DFT results

At the DFT-r2SCAN level, BaRuY3 (Pmma) shows a density of states within about 0.2 eV of the Fermi level of 0.862 states/eV per atom. At the DFT-r2SCAN level, the (11-20) surface of WTiSiC3 (P3m1) (7.9 Å film) shows a density of states within about 0.2 eV of the Fermi level of 0.296 states/eV per atom. According to DFT-HSE06, the (010) surface of Sr3Mg2Au3Sn (Amm2) (13.5 Å film) has a density of states within about 0.2 eV of the Fermi level of 0.516 states/eV per atom. According to MS0, a (001)-oriented slab of NiSi2Y2 (≈9-Å-thick layer with the outermost Y substituted by Lu, indices in the ordered crystal's lattice basis) has a density of states within about 0.2 eV of the Fermi level of 0.377 states/eV per atom. According to r2SCAN+SOC, a (1 1 0)-oriented surface of GeMo3Si5 (Imm2) (thickness t = 12.2 Å) has a density of states within about 0.2 eV of the Fermi level of 0.272 states/eV per atom. According to DFT-PBEsol, the (010) surface of Au6Ag2In (C2/m) (6.3 Å film) has a density of states within about 0.2 eV of the Fermi level of 0.331 states/eV per atom. At the optB88-vdW level, a (1 0 0)-oriented surface of CaGa2Pt2 (I4/mmm) (thickness t = 4.1 Å) (remark: doubtful) shows a density of states within about 0.2 eV of the Fermi level of 0.656 states/eV per atom. At the r2SCAN+SOC level, CaGa3Ir (I4mm) shows a density of states within about 0.2 eV of the Fermi level of 0.448 states/eV per atom.